compound & symmetry & functional & enthalpy of mixing ΔH$_{mix}$ from the P63mc end members GaN and GaAs [meV per atom] \\
\hline
As$_5$Ga$_6$N & P31m, #157 & r2SCAN+rVV10 & 88.57 \\